DFT results

| formula | system | method | remark | thermochemical reaction threshold ΔE(0 K) [eV] |
|---|---|---|---|---|
| appearance of I⁺ from gaseous SiF<sub>2</sub>I under electron impact (co-products: SiF<sub>2</sub> + 2 e⁻) | - | ωB97M-V//ωB97X-D3(BJ) | not checked against measurements | 11.24 |
| electron-impact dissociative attachment of CH<sub>2</sub>FCHF gas forming C<sub>2</sub>H<sub>3</sub>F and F⁻ | parent molecule: 1,2-difluoroethyl radical | PBE0-D3(BJ)//ωB97X-D3(BJ) | not checked against measurements | -1.13 |
| the gas-phase ion-pair formation e⁻ + PtCl2(CO)2 → PtCl(CO)2⁺ + Cl⁻ + e⁻ | - | B2GP-PLYP-D3(BJ)//ωB97X-D3(BJ) | not checked against measurements | 8.28 |
| the gas-phase dissociative electron attachment e⁻ + CoBr(CO)3 → Co(CO)3⁻ + Br | - | B2GP-PLYP-D3(BJ)//ωB97X-D3(BJ) | not checked against measurements; the double hybrid and the other functionals disagree; a ground state's spin is unsure | -1.73 |